Computed values

| crystal | space group | system | measured | method | remark | result |
|---|---|---|---|---|---|---|
| Ge$_2$Bi$_4$Se$_3$Te$_5$ | R3m | - | - | rev-vdW-DF2 | - | density 7.485 g cm⁻³; average distance from each atom to its closest neighbor 2.962 Å; cell parameter a 4.239 Å; length of lattice vector c 79.37 Å; d$_{avg}$ (Bi site to first-shell neighbours) 3.217 Å |
| GeSnC | P3m1 | - | - | PBEsol | - | density 6.235 g cm⁻³; average distance from each atom to its closest neighbor 2.164 Å; cell parameter a 3.294 Å; length of lattice vector c 11.53 Å; d$_{avg}$ (Sn site to first-shell neighbours) 2.148 Å |
| Ge$_5$S$_3$Se$_7$ | P3m1 | - | - | rev-vdW-DF2 | - | density 5.084 g cm⁻³; average distance from each atom to its closest neighbor 2.533 Å; cell parameter a 3.563 Å; ⟨d⟩ from the Ge site to its 6 NNs 2.542 Å |
| rocksalt MnS | - | biaxial ε$_∥$ = +1.2%, (001) plane | unstrained MnS (Fm-3m): density 3990 kg/m³ (298 K) | PBE | not the ground state | density 4.274 g cm⁻³; average distance from each atom to its closest neighbor 2.535 Å; smallest first-neighbour distance of manganese 2.535 Å; maximum distance from Mn to its first-shell neighbors 2.582 Å; ε$_⊥$ (normal to the (001) plane) -0.609 % |